We ran r²SCAN+rVV10 on monoclinic GeS2(001) on top of trigonal AgScSe2(10-10) and found that its ideal work of separation (W_sep) is 0.205 J/m2, its shortest interatomic distance across the interface is 3.22 Å and its interface dipole is -0.397 eV.

We ran r²SCAN+rVV10 on trigonal La2O2Se(0001) on top of monoclinic HfS3(001) and found that its ideal work of separation (W_sep) is 0.406 J/m2, its shortest interatomic distance across the interface is 3.31 Å and its interface dipole is -0.0617 eV.

We ran r²SCAN+rVV10 on cubic TiPtGe(110) on top of cubic LaAlO3(110) and found that its ideal work of separation (W_sep) is 2.03 J/m2, its shortest interatomic distance across the interface is 1.84 Å and its interface dipole is 0.490 eV.

When orthorhombic AgCu2PS4(010) on top of monoclinic HfO2(111) is calculated with r²SCAN+rVV10, the ideal work of separation (W_sep) is 0.648 J/m2, the shortest interatomic distance across the interface is 2.01 Å and the interface dipole is 0.216 eV.

When tetragonal CuAl2(110) on top of hexagonal WC(11-20), lattice match 2 is calculated with r²SCAN+rVV10, the ideal work of separation (W_sep) is 3.63 J/m2, the shortest interatomic distance across the interface is 2.09 Å and the contact potential difference V_CPD is -0.265 eV.

When cubic Na(100) on top of cubic CuS2(100) is calculated with r²SCAN+rVV10, the ideal work of separation (W_sep) is 3.91 J/m2, the shortest interatomic distance across the interface is 2.62 Å and the contact potential difference V_CPD is -2.61 eV.

We ran r²SCAN+rVV10 on monoclinic TaON(11-1) on top of cubic RbCaF3(100) and found that its ideal work of separation (W_sep) is 0.870 J/m2, its shortest interatomic distance across the interface is 2.15 Å and its interface dipole is 2.70 eV.

When cubic TiRu(111) on top of orthorhombic BiF3(100) is calculated with r²SCAN+rVV10 (remark: this method failed a lab check: work of separation), the ideal work of separation (W_sep) is 2.28 J/m2.

When cubic PrMg(100) on top of cubic SrTiO3(100) is calculated with r²SCAN+rVV10 (remark: this method failed a lab check: work of separation), the ideal work of separation (W_sep) is 3.33 J/m2.

When C2/m MgV2O6(001) on Pna21 ZnSiN2(100) is calculated with r²SCAN+rVV10, the ideal work of separation (W_sep) is 1.20 J/m2, the shortest interatomic distance across the interface is 1.67 Å and the interface dipole is -0.775 eV.

We ran r²SCAN+rVV10 on monoclinic PbTi3O7(001) on top of cubic Ag2MoO4(111) and found that its ideal work of separation (W_sep) is 1.17 J/m2, its shortest interatomic distance across the interface is 1.87 Å and its interface dipole is 0.0595 eV.

We ran r²SCAN+rVV10 on cubic LiZn(100) on top of tetragonal IrO2(110) and found that its ideal work of separation (W_sep) is 3.23 J/m2, its shortest interatomic distance across the interface is 1.90 Å and its contact potential difference V_CPD is -2.72 eV.